First-principles data

gas-phase reaction [B(NCO)3]2 → 2 B(NCO)3 by ωB97M-V//PBE0-D3(BJ) (remark: not checked against measurements; the dimer is a loose pair) → heat of dissociation at 298 K 16.8 kJ/mol, ΔG_rxn at 298 K and 1 bar -31 kJ/mol, ΔG_rxn at 500 K and 1 bar -68 kJ/mol, ΔG_rxn at 700 K and 1 bar -104 kJ/mol
the gas-phase reaction [La(OSiMe3)3]2 → 2 La(OSiMe3)3 by ωB97M-V//PBE0-D3(BJ) (remark: not checked against measurements) → heat of dissociation at 298 K 258.5 kJ/mol, ΔG_rxn at 298 K and 1 bar 191 kJ/mol, ΔG_rxn at 500 K and 1 bar 142 kJ/mol, ΔG_rxn at 700 K and 1 bar 94 kJ/mol